| Compound | Symmetry | System | Functional | Result |
|---|---|---|---|---|
| Nb2AsP | Imm2 | - | DFT-PBE | formation energy -0.86 eV/atom |
| LiSc intermetallic | P4/mmm | periodic 3/3 multilayer | DFT (r2SCAN) | density of states within about 0.4 eV of the Fermi level 1.126 states/eV per atom |
| C4NbSi2Ta | P3m1 | periodic 1/1 multilayer | DFT-PBEsol | volume 12.2 Å³/atom |
| Al2As3GaInSb | P1 | periodic 1/1 multilayer | DFT-PBEsol | electron effective mass 0.06 m_e |
| CdNiS2 (cadmium nickel sulfide) | P3m1 | - | DFT-PBE | magnetic moment 0.33 μB/atom |
| PbSSeSn | P4/mmm | - | DFT (LDA) | formation energy -0.51 eV/atom |
| Mg3P4Sb2 | P-43m | - | PET-OMAD-S (machine-learned potential) | volume 25.0 Å³/atom |
| SiMoN2 | P63/mmc | - | SevenNet-0 (machine-learned potential) | volume 9.3 Å³/atom |
| HfGeSi4C6 | P3m1 | 1 + 1 superlattice | DFT-PBEsol | formation energy -0.05 eV/atom |
| lanthanum digermanide (LaGe2) | P6/mmm | - | DFT-PBE | density of states within about 0.4 eV of the Fermi level 0.613 states/eV per atom |
| AlGaInN2Sb | Cm | periodic 1/1 multilayer | PBE+D3(BJ) | density of states within about 0.4 eV of the Fermi level 0.182 states/eV per atom |
| ScNb intermetallic | P-6m2 | periodic 1/1 multilayer | DFT (r2SCAN) | density of states within about 0.4 eV of the Fermi level 1.082 states/eV per atom |